Calculated properties

Q: What does DFT-HSE06 give for Sr3O(CO4) (I4/mcm)?
A: The computed least direct gap is 6.60 eV.

Task: estimate the VASP (PBEsol with hybrid band edges) result for a solid solution of 10% Ge in Si grown at 575 °C and containing 10^18.1 Ga dopant atoms per cm³.
Answer: log10 of the holes per cm³ 17.98 and supersaturation -0.188 eV